First-principles data

Q: What does r2SCAN+rVV10 give for amorphous Hf₀.₈₇Zr₀.₁₃O₁.₈₂₅N₀.₁₁₇ (remark: a learned potential made the glass)?
A: The volumetric mass density is 8.92 g/cm³.

Task: estimate the r2SCAN result for amorphous Al61Si16P12B11 oxide (remark: a learned potential made the glass).
Answer: low-frequency dielectric constant 6.457

Task: estimate the r2SCAN+rVV10 result for amorphous (SnO₂)₀.₇₄(Ga₂O₃)₀.₁₅₆(MgO)₀.₁₀₄ (remark: a learned potential made the glass).
Answer: electronic contribution to the dielectric constant 4.04 and εs 13.7

Q: What does r2SCAN+rVV10 give for amorphous Hf57Al31Ti6Zr6 oxide (remark: a learned potential made the glass)?
A: The volumetric mass density is 7.28 g/cm³.

Q: What does r2SCAN+rVV10 give for amorphous Sn49Al40In11 oxide (remark: a learned potential made the glass; this method failed its lab check; its conductivities tend to be low)?
A: The Allen–Feldman thermal conductivity κAF at T = 600 K is 1.02 W m-1 K-1.

Task: estimate the r2SCAN+rVV10 result for amorphous In73Al13Sn8Ga6 oxide (remark: a learned potential made the glass).
Answer: Cahill-Pohl minimum thermal conductivity at 300 K 0.94 W m-1 K-1, κ_min (Cahill-Pohl, high-T limit) 1.1 W m-1 K-1, longitudinal acoustic (LA) sound velocity vLA 5.20 km/s and transverse sound velocity vt 2.62 km/s

Task: estimate the r2SCAN+rVV10 result for amorphous Si₄₄C₁₉O₇H₃₀ (2.209 g/cc) (remark: a learned potential made the glass).
Answer: Cahill-Pohl minimum thermal conductivity at 300 K 1.3 W m-1 K-1, κ_min (Cahill-Pohl, high-T limit) 1.7 W m-1 K-1, longitudinal acoustic (LA) sound velocity vLA 7.22 km/s and transverse sound velocity vt 4.31 km/s

Task: estimate the r2SCAN+rVV10 result for amorphous B₆₉C₃₁ (2.101 g/cc) (remark: a learned potential made the glass; this method failed its lab check; its conductivities tend to be low).
Answer: Allen-Feldman thermal conductivity at 300 K 1.48 W m-1 K-1 and coefficient of thermal diffusivity at 300 K 0.656 mm²/s

Q: What does r2SCAN+rVV10 give for amorphous Si79B13Mg8 oxynitride with 59% N (remark: a learned potential made the glass)?
A: The Born effective charge averaged over B atoms is 2.02 e, the Born effective charge averaged over Mg atoms is 2.09 e, the Born effective charge averaged over N atoms is -2.20 e, the Born effective charge averaged over O atoms is -1.89 e and the Born effective charge averaged over Si atoms is 3.22 e.

Q: What does r2SCAN give for amorphous Al₀.₆₃Si₀.₃₇O₁.₀₄₅N₀.₄₂₇ (remark: a learned potential made the glass)?
A: The theoretical band gap (tail states included) is 3.442 eV.

Q: What does r2SCAN+rVV10 give for amorphous Sb26Ge8S66 (remark: a learned potential made the glass)?
A: The phonon heat capacity Cv(500 K) in the harmonic approximation is 0.410 J g⁻¹ K⁻¹ and the phonon heat capacity Cv(600 K) in the harmonic approximation is 0.415 J g⁻¹ K⁻¹.

Task: estimate the r2SCAN+rVV10 result for amorphous Si₅₄H₄₆ (at.%, 1.704 g/cc) (remark: a learned potential made the glass).
Answer: phonon heat capacity Cv(500 K) in the harmonic approximation 1.19 J g⁻¹ K⁻¹ and phonon heat capacity Cv(600 K) in the harmonic approximation 1.26 J g⁻¹ K⁻¹

Q: What does r2SCAN+rVV10 give for amorphous Si53Ca47 oxynitride with 37% N (remark: a learned potential made the glass)?
A: The mass per unit volume is 2.952 g/cm³, the modulus of elasticity is 109.608 GPa, the average cation coordination is 4.973, the average bond length d_avg is 2.114 angstrom and the energy of formation ΔEf is -2.493 eV/atom.

Q: What does r2SCAN give for the point defect Cᵢ in amorphous Sc₄₀O₆₀ (at.%) (site average) (remark: the same calculation in HSE06 failed its lab check; a learned potential made the glass)?
A: The (+3/+4) level relative to the valence band maximum is 2.83 eV, the (+2/+3) level relative to the valence band maximum is 1.38 eV, the (+1/+2) level relative to the valence band maximum is 2.83 eV, the (0/+1) level relative to the valence band maximum is 2.61 eV, the acceptor ionization energy (-1/0) is 2.66 eV and the (-2/-1) level relative to the valence band maximum is 2.95 eV.

Task: estimate the r2SCAN+rVV10 result for amorphous Si₀.₆₅B₀.₂₅Mg₀.₁O₀.₅₆₂N₀.₈₀₉ (remark: a learned potential made the glass).
Answer: mass per unit volume 2.618 g/cm³, modulus of elasticity 152.425 GPa, average cation coordination 3.779, average bond length d_avg 1.695 angstrom and energy of formation ΔEf -1.713 eV/atom

Q: What does r2SCAN+rVV10 give for amorphous Ge₁₇Te₄₅Se₃₈ (remark: a learned potential made the glass; its conductivities tend to be high)?
A: The Cahill-Pohl minimum thermal conductivity at 300 K is 0.24 W m-1 K-1, the κ_min (Cahill-Pohl, high-T limit) is 0.24 W m-1 K-1, the longitudinal acoustic (LA) sound velocity vLA is 2.12 km/s and the transverse sound velocity vt is 1.16 km/s.